First-principles data

1. AlSb [F-43m], +0.5% uniaxial strain along [111]: r²SCAN (remark: doubtful: the k-points may have missed a band edge, or a crossing of bands) effective mass of electrons 0.34 m0 [experiment: unstrained AlSb (zincblende, F-43m): electron mass 0.39 m_e (X minimum)]